Computed values

compound & symmetry & functional & remark & ΔH$_{f}$ [eV atom⁻¹] \\
\hline
CsH$_{6}$K$_{2}$N$_{3}$ & Cm & DFT-HSE06 & - & -0.33 \\
Ba$_{3}$HgN$_{2}$O & P4/mmm & DFT-HSE06 & - & -0.92 \\
AsBa$_{3}$H$_{3}$Mg$_{3}$Sb$_{2}$ & R3 & LAK & - & -0.85 \\
S$_{8}$Tl$_{2}$Zn$_{5}$ & I$\bar{4}$m2 & PBEsol+D3(BJ) & doubtful: it includes the strain energy of another functional's geometry & -0.61 \\